Simulation summary

## clean Mo(110) surface, surface Mo atom (bonded to 10 Mo, and to N of the adsorbate; 0.1 Å above the adsorbate-free surface's top heavy atom; one of 2 alike) beside intact adsorbed SiMe2(NMe2)2, adsorbed at an areal density of 0.89/nm²
r²SCAN+rVV10 results
remark: at best metastable, as a reacted form is lower
minimum Mo–Mo bond length: 2.71 Å
upper end of the Mo–Mo bond-length range: 3.19 Å
d(Mo–N_ads): 2.39 Å